formula  space group  system  theory  remark  result
NbCoAs  #62  dilute solid solution of manganese  r2SCAN meta-GGA  it replaces Nb  solution energy at the solubility limit 0.11 eV; volume change -2.0 Å³ per solute atom; impurity moment μ_imp 3.8 Bohr magnetons
AgCuCdSiSe4  I-4  Al on Si's site  DD-RSH-CAM  -  acceptor level (1-/0) above Ev 0.69 eV; acceptor level (1-/0) below Ec 1.16 eV
SmCoO3  Pnma  (100) surface, ending in 2 O over Sm  r2SCAN+U  4f levels left out  occupied surface-state level above the bulk VBM 0.49 eV; directionally averaged tensile surface stress 0.4 N/m
Ba2Ag2CoO2Se2 (105)  #139  half a layer of O termination above Ag  r2SCAN meta-GGA  -  occupied surface-state level above the bulk VBM 0.40 eV; directionally averaged tensile surface stress -0.5 N/m
Sr2IrO4 (001)  #142  O termination above Sr  r2SCAN meta-GGA  -  local moment on the iridium atoms nearest the surface 0.42 Bohr magnetons
BaTa6O16  #38  Va_{Ba} center, in the growth that favours it most  r2SCAN with HSE06 band edges  By its imaginary polar vibration the perfect crystal would distort at 0 K, and these numbers are for the undistorted form  E_f(q = +2, EF = E_VBM) 2.73 eV; E_f(q = +1, EF = E_VBM) 2.82 eV; E_f(q = -1, EF = E_VBM) 3.05 eV; E_f(q = -2, EF = E_VBM) 3.41 eV
oxyvanite (V3O5)  -  (10-1) face, half a layer of O termination above O and V  r2SCAN meta-GGA  -  surface energy 1.29 J/m^2
Ca3Ge2P4  P21/c  N on P's site, site 4e at 0.04 0.69 0.22, in the growth that favours it most  r2SCAN with HSE06 band edges  -  midgap formation energy 1.45 eV
alpha-Ga2O3  R-3c  Mg on Ga's site  r2SCAN with HSE06 band edges  -  number of unpaired electrons in the +1 charge state 0.00; number of unpaired electrons in the 0 charge state 1; number of unpaired electrons in the -1 charge state 0.00
MgSiP2  #33  Al_{Si} center  r2SCAN with HSE06 band edges  further charges may be stable  transition level (1-/1+) above Ev 0.11 eV; transition level (1-/1+) below Ec 2.43 eV
C12H12Br2CdN2O2  P-1  H vacancy, site 2i at 0.39 0.61 0.15  r2SCAN+rVV10 with HSE06 band edges  -  ZPL (e⁻ capture at q = +1) 2.05 eV; lattice reorganization energy λ (e⁻ capture, initial q = +1) 0.34 eV; average phonon energy ⟨ħω⟩ for electron trapping at a defect of charge +1 101 meV; classical NMP barrier (e⁻ capture, initial charge state +1) 2.20 eV; free-to-bound emission peak (radiative electron capture, initial q = +1) 1.72 eV; luminescence band width at room temperature for capture of an electron by the defect with charge +1 0.44 eV
Sr3Ru4Ga4 (110)  #217  half a layer of Sr termination above Ga  r2SCAN meta-GGA  -  work function 2.66 eV
wurtzite CdSe  P63mc  Ti on Cd's site  r2SCAN+rVV10 with HSE06 band edges  -  number of unpaired electrons in the +2 charge state 0.00; number of unpaired electrons in the +1 charge state 1; number of unpaired electrons in the 0 charge state 2
Ti2FeSi2  C2/m  (001) surface, ending in Ti over Si  r2SCAN meta-GGA  -  surface energy 2.25 J/m^2
yuanjiangite (AuSn)  -  dilute solid solution of lanthanum  r2SCAN meta-GGA  it replaces Sn; with a chemical potential of -0.26 eV for the replaced atom  ΔH_sol (elemental solute reference) -1.76 eV
chalcopyrite MgSiAs2  #122  Mg_{i} diffusion, ion charge: 2, path: the easiest  r2SCAN on a learned potential's paths  -  migration energy barrier 0.31 eV